Task: estimate the HSE06 on r2SCAN geometries result for an O atom (neighbours Ga at 1.87 Å (which has 4 O), Ga at 1.98 Å (4 O), Ga at 1.99 Å (4 O), In at 2.28 Å (6 O); H at 2.28 Å; 2.28 Å from the defect) at an O vacancy holding two H (charge 0; as two H on metals; the missing O was bonded to 3 Ga; nearest metals Ga at 2.0 Å, Ga at 2.1 Å, Ga at 2.5 Å, Ga at 3.4 Å and In at 3.5 Å) in non-crystalline In-Ga oxide of metal composition In:Ga = 1:5 (remark: such values missed their lab check; a learned potential made the glass).
Answer: ¹⁷O quadrupolar coupling constant C_Q -1.81 MHz and quadrupole asymmetry parameter η 0.87

Q: What does DFT (r2SCAN) give for an O atom (bonded to 1 In, 1 Ga and 2 Zn; 3.78 Å from the defect) at an O vacancy (charge +2; the missing O was bonded to 4 Zn; nearest metals Zn at 2.1 Å, Zn at 2.6 Å, Zn at 2.8 Å, Zn at 2.9 Å and Ga at 3.5 Å) in a-InGaZnO (In:Ga:Zn = 1:3:6) (remark: such values missed their lab check; a learned potential made the glass)?
A: The ¹⁷O quadrupolar coupling constant C_Q is -2.86 MHz and the quadrupole asymmetry parameter η is 0.68.

Task: estimate the HSE06 on r2SCAN geometries result for an O atom (bonded to 1 In and 2 Ga; 3.26 Å from the defect) at interstitial H (charge -1; as a hydroxyl; nearest metals Ga at 2.5 Å, Ga at 2.6 Å, In at 2.8 Å, Ga at 2.8 Å and Ga at 3.6 Å) in a-InGaZnO (In:Ga:Zn = 1:4:1) (remark: such values missed their lab check; a learned potential made the glass; metals trap two of the electrons, and in HSE06 such forms are almost never as stable as charge +1).
Answer: ¹⁷O quadrupolar coupling constant C_Q 5.52 MHz

Q: What does DFT (r2SCAN) give for an O atom (bonded to 3 Ga at 1.85 to 2.01 Å) in amorphous Ga2O3 (defect-free, quenched sample 8) (remark: such values missed their lab check; a learned potential made the glass)?
A: The ¹⁷O quadrupolar coupling constant C_Q is 5.66 MHz and the quadrupole asymmetry parameter η is 0.21.